DFT results

- water-induced splitting of the Si–N linkage of Si(NHSiH3)2F-NHSiH3 (a molecular model of silicon nitride) in aqueous media, 3 additional explicit water molecules, pure water, associative pathway, not the lowest one found: r2SCAN-D4/SMD//B3LYP-D4 (remark: this method missed its lab check; ωB97M-V's Si-N barriers are far below those from measured etch rates) Gibbs energy barrier at 25 °C (largest rise from the reactants or any minimum reached first) 53.2 kJ/mol